PbCdZn2Se4 (No. 82), Li substituting for Pb, substitution level 1/4 | r2SCAN+rVV10 (remark: doubtful) | total magnetization of the cell: 0.111 μB | largest atomic spin magnetic moment: 0.065 μB
ZrTi2GeO8 (Cmm2), neutral Ti vacancy (site 1 of 2), 48-atom cell | LDA | total magnetization of the cell: 0.000 μB | largest atomic spin magnetic moment: 0.000 μB
YIrGa (001) (No. 62), thickness t = 7.7 Å | HSE06 (remark: doubtful: it includes the strain energy of another functional's geometry) | surface energy γ: 1.6 J/m2
Sc4S3 (No. 65), Te substituting for S (site 1 of 2), substitution level 1/12 | LDA (remark: doubtful: it includes the strain energy of another functional's geometry) | substitution energy: 2.8 eV